When the La2Ni3Si2(001) surface (C2/m) (17.8 Å thin film) is calculated with HSE12, the calculated band gap is 0.0 eV. We ran PBEsol on iron incorporated on the silver sublattice (Fe_Ag) in wurtz-stannite Ag2CdGeS4 (substituted fraction x = 1/8) and found that its substitution energy is 0.6 eV.